compound  symmetry  system  functional  total spin moment per cell [Bohr magnetons]  largest atomic spin magnetic moment [Bohr magnetons]
strontium bismuth oxide (SrBi2O6)  P-31m  point defect Ti_Bi, 1 out of 6  DFT-r2SCAN  1  0.159
calcium lanthanum iron oxide (CaLaFe2O6)  R32  neutral point defect Vac_Fe, 40-atom supercell  r2SCAN+rVV10  27.66  3.637